[r²SCAN] Ba2CaAmO6 (P21/c): field gradient Vzz (Ba) = -6.25 ×10²¹ V/m², field gradient's asymmetry (Ba) = 0.06, quadrupole coupling size (Ba) = 35.7 MHz, highest NQR line (Ba) = 17.8 MHz, field gradient Vzz (Ca) = 0.73 ×10²¹ V/m², field gradient's asymmetry (Ca) = 0.93
[r²SCAN] Sc4Rh7P6 (Im-3m): field gradient Vzz (Sc) = 6.09 ×10²¹ V/m², field gradient's asymmetry (Sc) = 0.00, quadrupole coupling size (Sc) = 32.4 MHz, highest NQR line (Sc) = 6.94 MHz, field gradient Vzz (P) = 1.56 ×10²¹ V/m², field gradient's asymmetry (P) = 0.00
[r2SCAN+U] Ce5Nb2O12 (C2/m): field gradient Vzz (Nb) = -7.45 ×10²¹ V/m², field gradient's asymmetry (Nb) = 0.25, quadrupole coupling size (Nb) = 57.7 MHz, highest NQR line (Nb) = 9.56 MHz
[r²SCAN] MnNi2Ga2 (P-3m1): field gradient Vzz (Mn) = 7.24 ×10²¹ V/m², field gradient's asymmetry (Mn) = 0.00, quadrupole coupling size (Mn) = 57.8 MHz, highest NQR line (Mn) = 17.3 MHz, field gradient Vzz (Ni) = 0.60 ×10²¹ V/m², field gradient's asymmetry (Ni) = 0.00
[r²SCAN] Ca2ZnAl2 (C2/m): field gradient Vzz (Zn) = 3.45 ×10²¹ V/m², field gradient's asymmetry (Zn) = 0.03, quadrupole coupling size (Zn) = 10.2 MHz, highest NQR line (Zn) = 3.05 MHz
[r²SCAN] AuSn2 (R-3m): field gradient Vzz (Sn) = -8.39 ×10²¹ V/m², field gradient's asymmetry (Sn) = 0.00
[r²SCAN] BaEuH2Br2 (P4mm): field gradient Vzz (Ba) = 1.28 ×10²¹ V/m², field gradient's asymmetry (Ba) = 0.00, quadrupole coupling size (Ba) = 7.31 MHz, highest NQR line (Ba) = 3.65 MHz, field gradient Vzz (Eu) = 4.65 ×10²¹ V/m², field gradient's asymmetry (Eu) = 0.00
[r²SCAN] Cu3Au3Al2 (Pmmm): field gradient Vzz (Al) = 0.41 ×10²¹ V/m², field gradient's asymmetry (Al) = 0.97, quadrupole coupling size (Al) = 1.44 MHz, highest NQR line (Al) = 0.383 MHz
[r²SCAN] K2CrPN4 (I-4): field gradient Vzz (Cr) = 2.17 ×10²¹ V/m², field gradient's asymmetry (Cr) = 0.00, quadrupole coupling size (Cr) = 7.88 MHz, highest NQR line (Cr) = 3.94 MHz, field gradient Vzz (P) = 0.13 ×10²¹ V/m², field gradient's asymmetry (P) = 0.00
[r²SCAN] Y2Zn2Ga (C2/m): field gradient Vzz (Ga) = 4.65 ×10²¹ V/m², field gradient's asymmetry (Ga) = 0.09, quadrupole coupling size (Ga) = 19.2 MHz, highest NQR line (Ga) = 9.64 MHz
[r2SCAN+rVV10] SrLaCuTe3 (Pnma): field gradient Vzz (Sr) = -1.99 ×10²¹ V/m², field gradient's asymmetry (Sr) = 0.16, quadrupole coupling size (Sr) = 14.7 MHz, highest NQR line (Sr) = 2.44 MHz, field gradient Vzz (La) = 1.37 ×10²¹ V/m², field gradient's asymmetry (La) = 0.67
[r2SCAN+U] TlMnNpCl6 (P-31c): field gradient Vzz (Tl) = -1.71 ×10²¹ V/m², field gradient's asymmetry (Tl) = 0.00, field gradient Vzz (Mn) = -0.096 ×10²¹ V/m², field gradient's asymmetry (Mn) = 0.00, quadrupole coupling size (Mn) = 0.766 MHz, highest NQR line (Mn) = 0.230 MHz
[r²SCAN] Ti5Te4 (I4/m): field gradient Vzz (Te) = -6.34 ×10²¹ V/m², field gradient's asymmetry (Te) = 0.95
[r²SCAN] TaNb2Fe (I4/mmm): field gradient Vzz (Ta) = 5.66 ×10²¹ V/m², field gradient's asymmetry (Ta) = 0.00, quadrupole coupling size (Ta) = 434 MHz, highest NQR line (Ta) = 93.0 MHz, field gradient Vzz (Fe) = -3.88 ×10²¹ V/m², field gradient's asymmetry (Fe) = 0.00
[r²SCAN] SnVSe2 (P-6m2): field gradient Vzz (Sn) = 12.8 ×10²¹ V/m², field gradient's asymmetry (Sn) = 0.09, field gradient Vzz (V) = -4.17 ×10²¹ V/m², field gradient's asymmetry (V) = 0.52, quadrupole coupling size (V) = 5.24 MHz, highest NQR line (V) = 1.09 MHz
[r²SCAN] phenacite-type Li2MoO4: field gradient Vzz (Mo) = 2.77 ×10²¹ V/m², field gradient's asymmetry (Mo) = 0.70, quadrupole coupling size (Mo) = 1.47 MHz, highest NQR line (Mo) = 0.409 MHz
[r²SCAN] Cu3Ta7O19 (P63/m): field gradient Vzz (Cu) = -8.52 ×10²¹ V/m², field gradient's asymmetry (Cu) = 0.41, quadrupole coupling size (Cu) = 45.3 MHz, highest NQR line (Cu) = 23.3 MHz
[r²SCAN] CaSnF6 (R-3): field gradient Vzz (Ca) = -0.33 ×10²¹ V/m², field gradient's asymmetry (Ca) = 0.00, quadrupole coupling size (Ca) = 0.326 MHz, highest NQR line (Ca) = 0.070 MHz, field gradient Vzz (Sn) = -0.41 ×10²¹ V/m², field gradient's asymmetry (Sn) = 0.00
[r²SCAN] Zr2FePdCu2In2 (P-4m2): field gradient Vzz (Zr) = -0.66 ×10²¹ V/m², field gradient's asymmetry (Zr) = 0.13, quadrupole coupling size (Zr) = 2.82 MHz, highest NQR line (Zr) = 0.843 MHz, field gradient Vzz (Fe) = 0.35 ×10²¹ V/m², field gradient's asymmetry (Fe) = 0.00
[r²SCAN] UNiAs2 (P4/nmm): field gradient Vzz (Ni) = 2.52 ×10²¹ V/m², field gradient's asymmetry (Ni) = 0.12, quadrupole coupling size (Ni) = 9.87 MHz, highest NQR line (Ni) = 4.94 MHz
[r2SCAN+U] CuZrF6 (I4/mmm): field gradient Vzz (Cu) = 31.8 ×10²¹ V/m², field gradient's asymmetry (Cu) = 0.00, quadrupole coupling size (Cu) = 169 MHz, highest NQR line (Cu) = 84.7 MHz, field gradient Vzz (Zr) = 5.51 ×10²¹ V/m², field gradient's asymmetry (Zr) = 0.00
[r2SCAN+rVV10] Y3SiTe2 (Immm): field gradient Vzz (Si) = 1.79 ×10²¹ V/m², field gradient's asymmetry (Si) = 0.36, field gradient Vzz (Te) = -5.06 ×10²¹ V/m², field gradient's asymmetry (Te) = 0.52
[r²SCAN] Y2MnO2Se2 (P-4m2): field gradient Vzz (Se) = 8.32 ×10²¹ V/m², field gradient's asymmetry (Se) = 0.71
[r²SCAN] RaZnP2O7 (P-1): field gradient Vzz (Ra) = -15.5 ×10²¹ V/m², field gradient's asymmetry (Ra) = 0.58, field gradient Vzz (Zn) = -5.64 ×10²¹ V/m², field gradient's asymmetry (Zn) = 0.99, quadrupole coupling size (Zn) = 16.6 MHz, highest NQR line (Zn) = 4.41 MHz
[r²SCAN] Zr4SnGeC2 (P-6m2): field gradient Vzz (C) = 0.11 ×10²¹ V/m², field gradient's asymmetry (C) = 0.00
[r²SCAN] Li3CmBi2 (P-3m1): field gradient Vzz (Bi) = 3.38 ×10²¹ V/m², field gradient's asymmetry (Bi) = 0.00, quadrupole coupling size (Bi) = 34.5 MHz, highest NQR line (Bi) = 5.75 MHz
[r2SCAN+rVV10] Ra3MnN3 (P63/m): field gradient Vzz (Ra) = 19.3 ×10²¹ V/m², field gradient's asymmetry (Ra) = 0.31, field gradient Vzz (Mn) = 4.73 ×10²¹ V/m², field gradient's asymmetry (Mn) = 0.00, quadrupole coupling size (Mn) = 37.8 MHz, highest NQR line (Mn) = 11.3 MHz
[r2SCAN+rVV10] Na2Hf2SnSe6 (C2/m): field gradient Vzz (Na) = -0.156 ×10²¹ V/m², field gradient's asymmetry (Na) = 0.13, quadrupole coupling size (Na) = 0.393 MHz, highest NQR line (Na) = 0.197 MHz, field gradient Vzz (Hf) = 1.36 ×10²¹ V/m², field gradient's asymmetry (Hf) = 0.59
[r²SCAN] AuTaS2 (P63/mmc): field gradient Vzz (Ta) = -12.5 ×10²¹ V/m², field gradient's asymmetry (Ta) = 0.00, quadrupole coupling size (Ta) = 959 MHz, highest NQR line (Ta) = 205 MHz, field gradient Vzz (S) = 5.96 ×10²¹ V/m², field gradient's asymmetry (S) = 0.00
[r2SCAN+rVV10] Sr2IrAl (R3m): field gradient Vzz (Al) = 3.69 ×10²¹ V/m², field gradient's asymmetry (Al) = 0.00, quadrupole coupling size (Al) = 13.1 MHz, highest NQR line (Al) = 3.92 MHz
[r2SCAN+U] ZnCoMnF6 (P-31c): field gradient Vzz (F) = -7.49 ×10²¹ V/m², field gradient's asymmetry (F) = 0.42
[r²SCAN] PbMgCdO4 (Imma): field gradient Vzz (Pb) = -22.8 ×10²¹ V/m², field gradient's asymmetry (Pb) = 0.56, field gradient Vzz (Mg) = -0.59 ×10²¹ V/m², field gradient's asymmetry (Mg) = 0.53, quadrupole coupling size (Mg) = 2.82 MHz, highest NQR line (Mg) = 0.805 MHz